Computed values

Task: estimate the HSE06 on r²SCAN geometries result for an In atom (bonded to 5 O; 3.28 Å from the defect) at interstitial H (charge -1; as a hydroxyl; nearest metals Ga at 2.5 Å, In at 2.6 Å, Zn at 2.8 Å, Zn at 2.9 Å and In at 3.1 Å) in amorphous InGaZnO₄ (remark: such values missed their lab check, which had only other elements; a learned potential made the glass; it may ionize in a larger cell; metals trap two of the electrons, and in HSE06 such forms are almost never as stable as charge +1; the sign means little, as η is near 1).
Answer: ¹¹⁵In quadrupolar coupling constant C_Q -176 MHz